{"formula": "Ru", "sg": "P63/mmc", "case": "jump of one solute Ge atom into a neighboring Ru vacancy, 2.7 Å jump with fractional vector 1, 1, 0", "xc": "RPBE", "remark": "not checked against measurements", "saddle-point energy relative to the initial state [eV]": 0.47}